Within r2SCAN+U+rVV10, Mn5SnO12 (space group C2/m) is found to have a stiffness matrix element C46 of -6.0 GPa. Within r²SCAN, Y2Si (space group C2/m) is found to have a stiffness matrix element C44 of 57.0 GPa, a stiffness matrix element C55 of 40.4 GPa, a stiffness matrix element C66 of 41.1 GPa, a stiffness matrix element C15 of 1.4 GPa, a stiffness matrix element C25 of -5.2 GPa and a stiffness matrix element C35 of 10.5 GPa. La3Co2Ni4 (space group C2/m) was studied in r²SCAN, where its stiffness matrix element C46 equals -1.2 GPa. Hf₄Ir₅Y (space group #123) was studied in r²SCAN (remark: elastically unstable), where its stiffness matrix element C11 equals 152 GPa, its stiffness matrix element C12 equals 228 GPa, its stiffness matrix element C13 equals 144 GPa, its stiffness matrix element C33 equals 313 GPa, its stiffness matrix element C44 equals 48.5 GPa and its stiffness matrix element C66 equals 74.8 GPa.